DFT results

the reaction CH3CCHC* → CH2CCHC* + H* on Ru(10-15) was studied in harmonic transition-state theory on rev-vdW-DF2 (remark: this method missed its lab check on barriers), where its log₁₀ of the forward rate constant kf (s⁻¹) at 200 °C equals 8.6, its log₁₀ of the forward rate constant kf (s⁻¹) at 300 °C equals 9.3, its log₁₀ of the forward rate constant kf (s⁻¹) at 400 °C equals 9.7 and its log10 of the reverse rate coefficient in s⁻¹ per surface site at 300 °C, for unit coverages of the reacting species equals 7.7.

Within harmonic transition-state theory on RPBE//rev-vdW-DF2, decomposition of surface-bound Mo(CH₃C(CH₂)(CH₃)N) to adsorbed Mo and adsorbed CH₃C(CH₂)(CH₃)N on molybdenum (321) (remark: an earlier saddle may be higher) is found to have a log₁₀ of the forward rate constant kf (s⁻¹) at 200 °C of 9.9, a log₁₀ of the forward rate constant kf (s⁻¹) at 300 °C of 10.5, a log₁₀ of the forward rate constant kf (s⁻¹) at 400 °C of 11.0 and a log10 of the reverse rate coefficient in s⁻¹ per surface site at 300 °C, for unit coverages of the reacting species of 8.6.

Within harmonic transition-state theory on r²SCAN+rVV10//rev-vdW-DF2, the surface step CCHCHCHCHC* + O* → CCHCHCCHC* + OH* on the (111) face of rhodium (remark: the same calculation in rev-vdW-DF2 missed its lab check on barriers; the slab's lower magnetic state isn't used) is found to have a log10 of the forward rate constant in s⁻¹ at 200 °C, per site at unit coverages of -0.8, a log10 of the forward rate constant in s⁻¹ at 300 °C, per site at unit coverages of 1.8, a log10 of the forward rate constant in s⁻¹ at 400 °C, per site at unit coverages of 3.6 and a log10 of the reverse rate coefficient in s⁻¹ per surface site at 300 °C, for unit coverages of the reacting species of 3.9.

Within harmonic transition-state theory on rev-vdW-DF2, the reaction Ir(MeCp)(chd)* → Ir(cyclo[CH2CHCHCHCHCH])(MeCp)* + H* on Ir(111) (chd: 1,3-cyclohexadiene) (remark: this method missed its lab check on barriers) is found to have a log₁₀ of the forward rate constant kf (s⁻¹) at 200 °C of 8.9, a log₁₀ of the forward rate constant kf (s⁻¹) at 300 °C of 9.8, a log₁₀ of the forward rate constant kf (s⁻¹) at 400 °C of 10.4, a log10 of the reverse rate coefficient in s⁻¹ per surface site at 300 °C, for unit coverages of the reacting species of -14.4 and a log10 of the reactive sticking coefficient at 300 °C of 0.0.

Within harmonic transition-state theory on RPBE//rev-vdW-DF2, the reaction SiCl2N(CH3)2* → N(CH3)2* + SiCl2* on Si-terminated hexagonal MoSi2(10-11) (remark: no saddle was found on the path) is found to have a log₁₀ of the forward rate constant kf (s⁻¹) at 200 °C of 9.6, a log₁₀ of the forward rate constant kf (s⁻¹) at 300 °C of 10.4, a log₁₀ of the forward rate constant kf (s⁻¹) at 400 °C of 11.1 and a log10 of the reverse rate coefficient in s⁻¹ per surface site at 300 °C, for unit coverages of the reacting species of 6.6.